[r2SCAN] substitutional fluorine impurity (F_O) in amorphous In-Ga-Zn-O of composition In:Ga:Zn = 3:1:1, on a threefold-coordinated O site with In neighbors at 2.03, 2.06 and 2.09 Å in the pristine host (remark: a learned potential made the glass; not checked against measurements; one site in one model; includes a lasting rearrangement of the glass): transition level below conduction band (+1/-1) = -1.42 eV
[ωB97X-D3(BJ)] gaseous PdF3⁻, singlet, anion of: palladium trifluoride: Hirshfeld charge on the Pd atom = 0.57 e, least positive Hirshfeld charge on one F atom = -0.55 e, most positive Hirshfeld charge on one F atom = -0.48 e